Crystal	Case	Method	Remark	Quadrupole coupling C_Q of ⁶⁷Zn [MHz]
amorphous InGaZnO4	Zn atom (bonded to 4 O; 3.30 Å from the defect) at an O vacancy (charge 0; the missing O was bonded to 1 In and 3 Zn; nearest metals Zn at 1.6 Å, In at 1.7 Å, Zn at 1.8 Å, Zn at 2.8 Å and Zn at 3.3 Å)	LAK on r2SCAN geometries	such values missed their lab check; a learned potential made the glass; includes a lasting rearrangement of the glass	30.0